First-principles data

| compound | symmetry | method | result |
|---|---|---|---|
| NiPtTe3 | R-3m | r²SCAN+rVV10 | n(Te 5p) per atom summed over filled states 4.1; mean energy of the filled tellurium 5p states measured from the Fermi level -3.90 eV |
| CeZnGe | P63/mmc | r2SCAN meta-GGA | n(Ce 5d) per atom summed over filled states 2.3; mean energy of the filled cerium 5d states measured from the Fermi level -2.25 eV; n(Ce 4f) per atom summed over filled states 1.2; mean energy of the filled cerium 4f states measured from the Fermi level -0.33 eV; n(Zn 3d) per atom summed over filled states 9.9; mean energy of the filled zinc 3d states measured from the Fermi level -7.58 eV |